Calculated properties

Calculations on cubic YNiBi(110) covered by rhombohedral Ca2PI(10-14) with r²SCAN+rVV10 yield an interface separation energy of 0.73 J/m², a shortest nearest-neighbour distance across the interface of 2.75 Å and an interface dipole barrier of -0.70 eV. Calculations on monoclinic BiSe2(100) covered by cubic Cs2PbCl6(110) with r²SCAN+rVV10 yield an interface separation energy of 0.53 J/m², a shortest nearest-neighbour distance across the interface of 2.59 Å and an interface dipole barrier of 0.69 eV. Calculations on monoclinic Ni3Sn4(001) covered by hexagonal NbN(10-10) with r²SCAN+rVV10 yield an interface separation energy of 1.95 J/m², a shortest nearest-neighbour distance across the interface of 1.91 Å and a contact potential difference Φ(NbN) − Φ(Ni3Sn4) of 1.25 eV. Calculations on rhombohedral NiTiO3(0001) covered by rhombohedral MgPdF6(0001) with r²SCAN+rVV10 yield an interface separation energy of 1.51 J/m², a shortest nearest-neighbour distance across the interface of 2.04 Å and an interface dipole barrier of 3.83 eV. Calculations on Ni(111) on YF3(111) (β-YF3 structure) with r²SCAN+rVV10 (remark: this method failed a lab check: a work of adhesion's change between two substrates) yield a work of interfacial separation per unit area of 0.71 J/m², a Wad (capped at 2γ_metal) of 0.71 J/m² and a contact angle (CA) of 136 deg. With r²SCAN+rVV10, we obtain for Pnma SrSnO3(010) on P21/c Ca3WO6(001) an interface separation energy of 3.15 J/m², a shortest nearest-neighbour distance across the interface of 1.98 Å and an interface dipole barrier of 1.15 eV. With r²SCAN+rVV10, we obtain for In(101) bonded to YAlO3(001) (remark: this method failed a lab check: a work of adhesion's change between two substrates) a work of interfacial separation per unit area of 0.72 J/m², a Wad (capped at 2γ_metal) of 0.72 J/m² and a contact angle (CA) of 67 deg. Calculations on TaN(10-10) (P-6m2) covered by hexagonal MnSb(10-10) with r²SCAN+rVV10 yield an interface separation energy of 0.83 J/m², a shortest nearest-neighbour distance across the interface of 2.10 Å and a contact potential difference Φ(MnSb) − Φ(TaN) of -0.81 eV. Calculations on cubic ZnSe(110) covered by hexagonal InGaO3(11-20) with r²SCAN+rVV10 yield an interface separation energy of 0.82 J/m², a shortest nearest-neighbour distance across the interface of 1.94 Å and an interface dipole barrier of -1.07 eV. Calculations on Fm-3m K2Pt(110) on F-43m ScNiBi(110) with r²SCAN+rVV10 yield an interface separation energy of 1.26 J/m², a shortest nearest-neighbour distance across the interface of 2.48 Å and an interface dipole barrier of -1.99 eV. With r²SCAN+rVV10, we obtain for Pnma PtGe(011) on Pbam PbZrO3(011) (remark: this method failed a lab check: work of separation) an interface separation energy of 1.26 J/m². Calculations on cubic LaPt2(111) covered by hexagonal Zr(0001) with r²SCAN+rVV10 yield an interface separation energy of 3.24 J/m², a shortest nearest-neighbour distance across the interface of 2.77 Å and a contact potential difference Φ(Zr) − Φ(LaPt2) of 0.50 eV. With r²SCAN+rVV10, we obtain for orthorhombic Mg2SiO4(100) covered by hexagonal InGaO3(0001) an interface separation energy of 0.82 J/m², a shortest nearest-neighbour distance across the interface of 1.92 Å and an interface dipole barrier of -0.27 eV. With r²SCAN+rVV10, we obtain for Ca(111) on Nb2C(01−11) (anti-CdI2 structure) a work of interfacial separation per unit area of 1.97 J/m², a Wad (capped at 2γ_metal) of 1.12 J/m², a contact angle (CA) of 0 deg and an interfacial distance of 2.56 Å. With r²SCAN+rVV10, we obtain for Hf(0001) on SrHfO3(001) (orthorhombic perovskite structure) (remark: this method failed a lab check: a work of adhesion's change between two substrates) a work of interfacial separation per unit area of 2.16 J/m², a Wad (capped at 2γ_metal) of 2.16 J/m² and a contact angle (CA) of 90 deg. Calculations on Fd-3m PrMg2(110) on C2/m CuAl(11-2) with r²SCAN+rVV10 yield an interface separation energy of 2.66 J/m², a shortest nearest-neighbour distance across the interface of 2.58 Å and a contact potential difference Φ(PrMg2) − Φ(CuAl) of -0.69 eV.